DFT results

Task: estimate the r2SCAN meta-GGA result for Li3CmSb2 (P-3m1).
Answer: net moment 7 μB per formula unit, magnetisation 0.62 T and spin polarisation at Fermi level 100 %

Task: estimate the r2SCAN meta-GGA result for Ce2CmN3 (Immm, no. 71).
Answer: net moment 0.00 μB per formula unit

Task: estimate the r2SCAN+rVV10 result for AgCm2Cl8 (C2/m, no. 12).
Answer: net moment 13 μB per formula unit and magnetisation 0.58 T

Q: What does r2SCAN meta-GGA give for LuCmN2 (R-3m, no. 166)?
A: The net moment is 7 μB per formula unit, the magnetisation is 1.40 T and the spin polarisation at Fermi level is 72 %.

Task: estimate the r2SCAN meta-GGA result for CuCm4O7 (C2/m).
Answer: net moment 0.00 μB per formula unit

Task: estimate the r2SCAN meta-GGA result for Cm3Ta2N6 (I4/mmm, no. 139).
Answer: net moment 0.00 μB per formula unit

Task: estimate the r2SCAN meta-GGA result for RaCoCm2S5 (I4/mcm, no. 140).
Answer: net moment 0.00 μB per formula unit

Task: estimate the r2SCAN meta-GGA result for RbLiCmO3 (Cmcm, no. 63).
Answer: net moment 6 μB per formula unit, magnetisation 0.73 T and spin polarisation at Fermi level 100 %

Task: estimate the r2SCAN meta-GGA result for BaCm2F8 (C2/m, no. 12).
Answer: net moment 0.00 μB per formula unit

Q: What does r2SCAN+rVV10 give for LiCmTe2 (R-3m, no. 166)?
A: The net moment is 0.00 μB per formula unit.

Q: What does r2SCAN+rVV10 give for BaAgCmSe3 (Cmcm)?
A: The net moment is 0.00 μB per formula unit.

Task: estimate the r2SCAN meta-GGA result for Cm4NiRh3 (Pmm2, no. 25).
Answer: net moment 0.00 μB per formula unit